Simulation summary

| Formula | System | Method | Lowest Γ-point phonon frequency excluding acoustic modes (imaginary reported as negative) [cm-1] |
|---|---|---|---|
| ZrSiTe (zirconium silicon telluride) | nanosheet, uniaxial ε = +3% along the shortest lattice translation | CHGNet 0.3.0 (machine-learned potential) | -66.91 |